Calculated properties

When Ba2MgZnGe2 in C2/m is calculated with DFT-PBEsol, the volume is 28.2 Å³/atom.
We ran r²SCAN+D3(BJ) on ordered CdSe0.8Te0.2 in I-4 and found that its volume is 29.5 Å³/atom.
We ran DFT-PBEsol on InGa3V4O16 in C2 and found that its volume is 10.0 Å³/atom.
When Pd5Se in C2/m is calculated with DFT-r2SCAN, the volume is 15.4 Å³/atom.